{"compound": "Ru(0001) surface with a 1/4 ML p(2×2) oxygen adlayer in hcp hollow sites", "system": "surface Ru atom (bonded to O and 9 Ru, and to N of the adsorbate; 1.1 Å below the adsorbate-free surface's top heavy atom; one of 2 alike) beside adsorbed atomic N, coverage 0.99 per nm²", "method": "RPBE ΔSCF on r²SCAN+rVV10 geometries", "BE(Ru 3d5/2) relative to the Fermi edge with single-line experimental calibration [eV]": 280.26, "Ru 3d5/2 core-level shift with respect to the substrate line [eV]": 0.26}
{"compound": "clean (110)-oriented RuAl surface", "system": "surface Ru atom (bonded to 6 Al and 4 Ru, and to Ta and Cl of the adsorbate; 0.1 Å above the adsorbate-free surface's top heavy atom; one of 2 alike) beside reacted TaCl5 (split into Cl4Ta (on Al and Ru) and Cl (on Al and Ru)), coverage 1.00 per nm²", "method": "RPBE ΔSCF on r²SCAN+rVV10 geometries", "remark": "its lab check passed, but had no case like this; its calibration, in a metal, may not carry over; other products may be lower", "BE(Ru 3d5/2) relative to the Fermi edge with single-line experimental calibration [eV]": 279.21}